First-principles data

| compound | space group | case | functional | remark | result |
|---|---|---|---|---|---|
| ZrTi2Pt9 | P-3m1 | - | TPSS | - | DOS within ~0.4 eV of E_F 0.614 states/eV per atom |
| hexagonal Cu2InMg | P63/mmc | neutral antisite magnesium on the indium sublattice (Mg_{In}), 32-atom cell, μ_i = μ_i(pure element) | HSE06 | doubtful: it includes the strain energy of another functional's geometry | E_f 0.19 eV |
| cubic BaBi3(311) | Pm-3m | t_film = 7.6 Å | PBEsol | doubtful | DOS within ~0.2 eV of E_F 0.558 states/eV per atom |
| orthorhombic Cd2MgSSe2(100) | Cmc21 | t_film = 12.6 Å | r2SCAN+D4 | doubtful: it includes the strain energy of another functional's geometry | surface energy 0.44 J/m² |
| trigonal Al2C2Nb3Zr(11-20) | P3m1 | t_film = 6.3 Å | optB88-vdW | - | workfunction 3.08 eV |
| cubic O8Sr6Zr | Fm-3m | phosphorus substituting for oxygen (P_{O}) (6-fold site), 12.5% P doping | r2SCAN | - | total magnetization of the cell 0.999 Bohr magnetons; maximum site-projected spin moment 0.330 Bohr magnetons |
| spinel Sn3N4 | Fd-3m | - | PET-MAD-S 1.6 (machine-learned potential) | - | enthalpy of formation 0.06 eV atom⁻¹ |
| trigonal BaO9Sr2V3 | P-3m1 | - | MACE-MPA-0 (machine-learned potential) | doubtful: the cell and its end members may not have kept one structure | energy relative to the composition-weighted average of BaVO3 and SrVO3 in their Pm-3m forms 3.222 meV per atom |
| trigonal Cd7Se5Te3Zn | P3m1 | phosphorus substituting for selenium (P_{Se}) (site 3 of 5), 1/15 substitution | HSE06 | - | substitution energy E_sub 2.39 eV |
| Hg2SSe | I-42d | (110) surface, 8.5 Å film | PBEsol+D3(BJ) | - | conduction band minimum below the vacuum level 4.79 eV |
| rhombohedral LiLuS2 | R-3m | neutral interstitial oxygen (O_{i}), 28-atom cell, μ_i = μ_i(pure element) | r2SCAN | - | E_f -0.72 eV |
| rhombohedral Mg4Zn3 | R-3 | neutral interstitial boron (B_{i}), calculated in a cell of 28 atoms | PBEsol | - | DOS within ~0.4 eV of E_F 0.323 states/eV per atom |